DFT results

monoclinic CsHSe (space group P21/m) / PBEsol+D4 / conduction-band effective mass: 0.34 m₀